Simulation summary

Within r²SCAN+D3(BJ), a neutral V_Sn center in Zn2SnGeO6 [R3, rhombohedral] (simulation box of 40 atoms) is found to have a calculated widest gap near the Fermi level of 1.738 eV and a calculated gap between filled and empty levels of 0.000 eV.
Within GGA-PBE, spinel manganese gallate is found to have a calculated widest gap near the Fermi level of 0.868 eV and a calculated gap between filled and empty levels of 0.868 eV.
A Te_Br center in vacancy-ordered double perovskite rubidium hexabromostannate (4.17% Te doping) was studied in HSE03 (remark: doubtful), where its calculated widest gap near the Fermi level equals 0.801 eV.
Within GGA-PBE, the barium silver tin selenide BaAg2SnSe4 [I222, orthorhombic] is found to have a calculated widest gap near the Fermi level of 0.520 eV and a calculated gap between filled and empty levels of 0.190 eV. Experiment gives it a band gap of 1.42 eV (orthorhombic).